First-principles data

RuO₃* → RuO₂* + O* on Ru(0001) precovered with 5.9 I/nm², in-plane cell area 1.02 nm²; rev-vdW-DF2 (remark: this method puts whole depositions too far uphill); reaction energy for separately adsorbed reactants and products -1.13 eV
decomposition of surface-bound BH₂ to surface-bound BH and hydrogen adatom on Mo(110); RPBE//rev-vdW-DF2 (remark: not checked against measurements); reaction energy for separately adsorbed reactants and products 0.12 eV